Simulation summary

Task: estimate the PBE+rVV10L result for cuprostibite (Cu₂Sb) (-0.75% equibiaxial strain in (001)).
Answer: density of states within about 0.2 eV of the Fermi level 0.316 states/eV per atom

Task: estimate the DFT-r2SCAN result for In₅AlAs₆ (No. 8) (fixed In₅AlSb₆ cell).
Answer: mean distance to the nearest neighbour 2.767 Å and mean distance from the As site to its 4 nearest neighbours 2.812 Å